formula, space group, system, method, cleaving energy [J/m²]
hexagonal graphite (carbon), -, "2D sheet, 3 layers", DFT-LDA, 0.14
WSSe, "Cm, #8", "2D sheet, 1 layer", PBE+D3(BJ), 0.55
ReMoS4, "C2/m, #12", "2D sheet, 2 layers", rev-vdW-DF2, 0.42
H2FeO2, "P-3m1, #164", "2D sheet, 1 layer", vdW-DF, 0.51